| Crystal | Space group | Case | Method | Remark | Substitution energy E_sub [eV] |
|---|---|---|---|---|---|
| CaAl2O4 (monocalcium aluminate) | P21/m | sodium-for-aluminum substitution (Na_Al) (site 1 of 2), 1 out of 8 | r2SCAN+rVV10 | - | 8.93 |
| perovskite LiNiH3 | - | fluorine-for-hydrogen substitution (F_H), 1 out of 24 | DFT (LDA) | doubtful: it includes the strain energy of another functional's geometry | -2.17 |
| ordered BaMg2In0.5Ga1.5 | P-4m2 | zinc-for-magnesium substitution (Zn_Mg) (site 2 of 3), 1 out of 16 | DFT (LDA) | doubtful: it includes the strain energy of another functional's geometry | 0.22 |
| Y4IrTe3 | Cmmm | Sc substituting for Y (next to 2 Ir and 4 Te), 1 in 16 | DFT-r2SCAN | - | 0.53 |